r2SCAN+D3(BJ) predicts that trigonal VSeS [No. 156] ((3,3) superlattice) has a magnetic moment per atom of 0.35 μB/atom.

SCAN gives rutile SnO2 [P42/mnm] a conduction-band effective mass of 0.21 m_0. In experiments on it, the electron mass is 0.3 m_e (density-of-states).